{"compound": "TiTaNb2N4", "space_group": "P4mm, #99", "system": "on the lattice of HfTaNb2N4", "method": "PBEsol+DMFT", "largest long-lived d-shell local moment in the paramagnetic state [μB]": 0.115, "maximum instantaneous local moment of a d shell [μB]": 1.596}
{"compound": "RuS2", "space_group": "P42/mnm, #136", "method": "PBEsol+DMFT", "largest long-lived d-shell local moment in the paramagnetic state [μB]": 0.060, "maximum instantaneous local moment of a d shell [μB]": 1.472, "quasiparticle mass enhancement": 1.081}
{"compound": "VW3N4", "space_group": "Amm2", "system": "on the lattice of TaW3N4", "method": "PBEsol+DMFT", "largest long-lived d-shell local moment in the paramagnetic state [μB]": 0.285, "maximum instantaneous local moment of a d shell [μB]": 1.785, "quasiparticle mass enhancement": 1.154}
{"compound": "MnPt3Ga2", "space_group": "P-3m1, #164", "method": "PBEsol+DMFT", "remark": "not the ground state", "largest long-lived d-shell local moment in the paramagnetic state [μB]": 3.828, "maximum instantaneous local moment of a d shell [μB]": 3.937}
{"compound": "LiRuIn2", "space_group": "Fm-3m, #225", "method": "PBEsol+DMFT", "largest long-lived d-shell local moment in the paramagnetic state [μB]": 0.127, "maximum instantaneous local moment of a d shell [μB]": 1.435, "quasiparticle mass enhancement": 1.158}
{"compound": "RhAsSe", "space_group": "P213, #198", "method": "PBEsol+DMFT", "largest long-lived d-shell local moment in the paramagnetic state [μB]": 0.000, "maximum instantaneous local moment of a d shell [μB]": 1.176}
{"compound": "Sc2TiNbO7", "space_group": "Cm, #8", "method": "PBEsol+DMFT", "largest long-lived d-shell local moment in the paramagnetic state [μB]": 0.275, "maximum instantaneous local moment of a d shell [μB]": 1.431, "quasiparticle mass enhancement": 1.404}
{"compound": "MnP-type NiSi", "space_group": "Pnma", "system": "+1.5% biaxial strain in the (001) plane", "method": "PBEsol+DMFT", "largest long-lived d-shell local moment in the paramagnetic state [μB]": 0.011, "maximum instantaneous local moment of a d shell [μB]": 0.975, "quasiparticle mass enhancement": 1.110}